{"formula": "Ga(NH₃)F₃", "sg": "Aem2", "xc": "r2SCAN+rVV10", "average Bader volume per Ga atom [Å³]": 6.7, "average Bader volume per N atom [Å³]": 13.7, "average Bader volume per H atom [Å³]": 2.7, "average Bader volume per F atom [Å³]": 14.0}
{"formula": "Sm3MnGaS7", "sg": "P63", "xc": "r²SCAN", "average Bader volume per Sm atom [Å³]": 17.7, "average Bader volume per Mn atom [Å³]": 10.8, "average Bader volume per Ga atom [Å³]": 11.6, "average Bader volume per S atom [Å³]": 26.3}